Simulation summary

Crystal  Symmetry  System  Method  Theoretical lowest direct bandgap [eV]
tetragonal Y2Sc2InN5 (110)  I4/mmm  thickness t = 9.5 Å  GGA-PBE  0.823